According to HSE06, as a correction to r²SCAN, Ba$_2$SrO$_3$(100) surface [Pnma] has an ionisation energy by HSE06 at the most stable face of 4.08 eV and an electron affinity by HSE06 of 0.43 eV.

According to HSE06, as a correction to r²SCAN+rVV10, the (0001) surface of GeAsS3Cl [P-3] has an ionisation energy by HSE06 at the most stable face of 6.82 eV and an electron affinity by HSE06 of 3.42 eV.

According to HSE06, as a correction to r²SCAN+rVV10, LiMgCd$_3$Zn$_3$InS$_9$(001) surface [Pm] has an ionisation energy by HSE06 at the most stable face of 7.23 eV and an electron affinity by HSE06 of 4.65 eV.

According to HSE06, as a correction to r²SCAN+rVV10, Ge$_7$Se$_{12}$F$_4$(001) surface [P$\bar{4}$] has an ionisation energy by HSE06 at the most stable face of 7.84 eV and an electron affinity by HSE06 of 5.29 eV.

According to HSE06, as a correction to r²SCAN+rVV10, wurtz-stannite Li$_2$CdSnS$_4$(010) surface has an ionisation energy by HSE06 at the most stable face of 6.71 eV and an electron affinity by HSE06 of 3.50 eV.

At the HSE06, as a correction to r²SCAN+rVV10 level, BaH$_2$S$_4$(100) surface [P2$_1$] shows an ionisation energy by HSE06 at the most stable face of 5.02 eV and an electron affinity by HSE06 of 2.28 eV.

At the HSE06, as a correction to r²SCAN+rVV10 level, TlAl$_7$P$_8$S$_{32}$(100) surface [I$\bar{4}$] shows an ionisation energy by HSE06 at the most stable face of 7.42 eV and an electron affinity by HSE06 of 4.38 eV.

According to HSE06, as a correction to r²SCAN+rVV10, Li$_4$HgCdSn$_2$S$_8$(001) surface [P$\bar{4}$2m] has an ionisation energy by HSE06 at the most stable face of 5.56 eV and an electron affinity by HSE06 of 2.84 eV.

At the HSE06, as a correction to r²SCAN+rVV10 level, Cd$_5$(SH)$_2$S$_3$Br$_2$(001) surface [P2$_1$/m] shows an ionisation energy by HSE06 at the most stable face of 7.79 eV and an electron affinity by HSE06 of 5.75 eV.

According to HSE06, as a correction to r²SCAN+rVV10, the (100) surface of WSeS [Pnnm] has an ionisation energy by HSE06 at the most stable face of 5.26 eV and an electron affinity by HSE06 of 3.76 eV.

At the HSE06, as a correction to r²SCAN+rVV10 level, Fr$_2$O(100) surface [Fd$\bar{3}$m] shows an ionisation energy by HSE06 at the most stable face of 2.85 eV and an electron affinity by HSE06 of 1.11 eV.

At the HSE06, as a correction to r²SCAN+rVV10 level, HgZn(SH)SCl(001) surface [P2$_1$/m] (remark: about 1.3 eV less on a face of like energy) shows an ionisation energy by HSE06 at the most stable face of 7.54 eV and an electron affinity by HSE06 of 4.92 eV.

According to HSE06, as a correction to r²SCAN+rVV10, KBa$_2$AsO(121) surface [Pnma] (remark: about 0.3 eV less on a face of like energy) has an ionisation energy by HSE06 at the most stable face of 2.05 eV and an electron affinity by HSE06 of 0.67 eV.

At the HSE06, with the vacuum from r²SCAN level, the (10-12) surface of AcO(NO3) [P-62c] shows an ionisation energy by HSE06 at the most stable face of 6.08 eV.

At the HSE06, as a correction to r²SCAN level, La$_4$Hf$_3$O$_{12}$(02$\bar{1}$) surface [P$\bar{1}$] shows an ionisation energy by HSE06 at the most stable face of 6.64 eV and an electron affinity by HSE06 of 0.99 eV.

At the HSE06, as a correction to r²SCAN+rVV10 level, Mg$_3$Sc$_2$Al$_8$Te$_8$S$_{10}$(0001) surface [P$\bar{3}$m1] shows an ionisation energy by HSE06 at the most stable face of 7.69 eV and an electron affinity by HSE06 of 5.10 eV.

At the HSE06, as a correction to r²SCAN+rVV10 level, FeHfTe(110) surface [F$\bar{4}$3m] shows an ionisation energy by HSE06 at the most stable face of 3.84 eV and an electron affinity by HSE06 of 2.01 eV.

At the HSE06, as a correction to r²SCAN level, the (001) surface of La2ONBr [I-4m2] shows an ionisation energy by HSE06 at the most stable face of 4.95 eV and an electron affinity by HSE06 of 2.56 eV.

At the HSE06, with the vacuum from r²SCAN level, BaSi$_2$O$_2$N$_2$(100) surface [Pbcn] shows an ionisation energy by HSE06 at the most stable face of 3.16 eV and an electron affinity by HSE06 of -1.28 eV.

At the HSE06, as a correction to r²SCAN+rVV10 level, NaLiHgSiS$_4$(001) surface [I$\bar{4}$] (remark: from the mean of two faces 1.4 eV apart; about 0.5 eV more on a face of like energy) shows an ionisation energy by HSE06 at the most stable face of 6.23 eV and an electron affinity by HSE06 of 2.96 eV.

According to HSE06, as a correction to r²SCAN+rVV10, BaCu$_2$O$_2$(100) surface [I4$_1$/amd] has an ionisation energy by HSE06 at the most stable face of 4.09 eV and an electron affinity by HSE06 of 1.49 eV.